Calculated properties

Calculations on AlGa2Fe6 in C2/m with r2SCAN yield a shortest distance between two atoms of 2.431 Å.
With PBEsol, we obtain for Sn5CdTe6 in C2/m an energy of formation of -0.28 eV/atom.
With r2SCAN, we obtain for the (0 0 1) facet of AlAuMgCa in C2/m (thickness t = 22.7 Å) a surface energy of 1.02 J/m2.
With r2SCAN, we obtain for the (11-20) surface of Co5Pd in P-3m1 (7.6 Å film) a work function of 4.43 eV.
With AM05, we obtain for rock-salt NbC in Fm-3m a density of states within about 0.4 eV of the Fermi level of 0.373 states/eV per atom.
Calculations on Zn3Cu2Y in P6/mmm with r2SCAN yield a density of states within about 0.4 eV of the Fermi level of 0.437 states/eV per atom.
With MACE-MPA-0+D3(BJ) (machine-learned potential), we obtain for the Hg_Cd defect (next to 3 S and 1 Se) in Cd6S4SeTe in R3 (1 out of 12) a substitution energy of 0.90 eV.
Calculations on the neutral V_Si defect in B20 TcSi (supercell size: 32 atoms, chemical potential limit: Tc-rich) with PBEsol yield a defect formation energy of 2.39 eV.